Computed values

crystal	symmetry	system	functional	volume [Å³ per atom]
NbVFe	Imma	-2.4% biaxial strain in the (010) plane	r2SCAN meta-GGA	13